rev-vdW-DF2 gives Rh(cyclo-CCHCHCHCH)* → Rh* + cyclo-CCHCHCHCH* on Rh(211) a r(Rh···C) of the scissile bond in the transition structure of 2.54 Å, a transition-state imaginary-mode wavenumber with immobile slab atoms, sign dropped of 130 1/cm, a Bader charge on the adsorbate in the transition state (net) of -0.21 e and an E_ZPE(TS) − E_ZPE(IS) of 0.00 eV.

rev-vdW-DF2 gives the reaction Rh(acac)(CO)2* → Rh(acac)(CO)* + CO* on Al/Rh-terminated RhAl(110) (acac: acetylacetonate) a r(Rh···C) of the scissile bond in the transition structure of 3.13 Å, a transition-state imaginary-mode wavenumber with immobile slab atoms, sign dropped of 42 1/cm, a Bader charge on the adsorbate in the transition state (net) of -0.99 e and an E_ZPE(TS) − E_ZPE(IS) of -0.01 eV.

rev-vdW-DF2 predicts that the Langmuir–Hinshelwood step Rh(CH2CHCH2)3* + H* → Rh(CH2CHCH2)2* + CH3CHCH2* on the Si termination of RhSi(011) (structure type MnP, lattice constants b < a < c) (remark: the saddle is only one stage's, and another may be higher; the barrier may be too low, as DFT didn't follow the whole path; DFT didn't follow the whole path) has a r(Rh···C) of the scissile bond in the transition structure of 2.95 Å, a C-H separation at the saddle point for the nascent bond of 1.21 Å, a transition-state imaginary-mode wavenumber with immobile slab atoms, sign dropped of 40 1/cm, a Bader charge on the adsorbate in the transition state (net) of -0.50 e and an E_ZPE(TS) − E_ZPE(IS) of 0.00 eV.